According to r2SCAN on HSE06 geometries, titanium at the magnesium position (TiMg) in magnesia (charge +1, spin 1/2, about D4h symmetry) has an integrated spin density summed over all Mg sites of 0.01 electrons, an integrated spin density summed over all O sites of 0.11 electrons and an integrated spin density summed over all Ti sites of 0.88 electrons.
At the r2SCAN on HSE06 geometries level, magnesium at the silicon position next to sodium at an interstitial site (Mg_Si–Na_i) in α-quartz silicon dioxide [P3221, No. 154] (charge state 0, total spin 1/2, approximate point group C1) shows an integrated spin density summed over all Mg sites of -0.01 electrons, an integrated spin density summed over all Na sites of 0.00 electrons, an integrated spin density summed over all O sites of 1.01 electrons and an integrated spin density summed over all Si sites of 0.00 electrons.